* orthorhombic AgHf2 [Cmmm, no. 65]: PBEsol energy of formation 0.08 eV/atom
* monoclinic MoSi4Ti2V4W [Cm, no. 8]: HSE06 volume 13.8 Å³/atom